formula  space group  functional  result
Pd₄Ba₃P₄  C2/m  DFT-r2SCAN  (ρλ)_max (worst transport axis) 32.2 ×10⁻¹⁶ Ω m²
Sc8Ni2Au  C2/m  DFT-r2SCAN  (ρλ)_max (worst transport axis) 68.0 ×10⁻¹⁶ Ω m²
PtPdRhMo  P4mm  DFT-r2SCAN  (ρλ)_max (worst transport axis) 13.2 ×10⁻¹⁶ Ω m²
Al₄Pd₃MgLa₂  P-4m2  DFT-r2SCAN  (ρλ)_max (worst transport axis) 34.8 ×10⁻¹⁶ Ω m²
Pt₄Ni₄Fe  I4/mmm  DFT-r2SCAN  (ρλ)_max (worst transport axis) 9.57 ×10⁻¹⁶ Ω m²; current spin polarization 40 %
ZnPt₃Ni₄  C2  DFT-r2SCAN  (ρλ)_max (worst transport axis) 15.2 ×10⁻¹⁶ Ω m²; current spin polarization 62 %
PtZr₃C  Cmcm  DFT-r2SCAN  (ρλ)_max (worst transport axis) 36.6 ×10⁻¹⁶ Ω m²
Sr2PdPt3Ge4  P-4m2  DFT-r2SCAN  (ρλ)_max (worst transport axis) 48.2 ×10⁻¹⁶ Ω m²
VTi₄H₁₀  I4/m  DFT-r2SCAN  (ρλ)_max (worst transport axis) 18.7 ×10⁻¹⁶ Ω m²; current spin polarization -18 %
Co₄Tm₅Si₁₄  P2₁/c  DFT-r2SCAN  (ρλ)_max (worst transport axis) 126 ×10⁻¹⁶ Ω m²; current spin polarization 21 %
BiCu₅Y₁₂  Immm  DFT-r2SCAN  (ρλ)_max (worst transport axis) 44.5 ×10⁻¹⁶ Ω m²; current spin polarization 16 %
AgPdLa₂  P2₁/m  DFT-r2SCAN  (ρλ)_max (worst transport axis) 18.1 ×10⁻¹⁶ Ω m²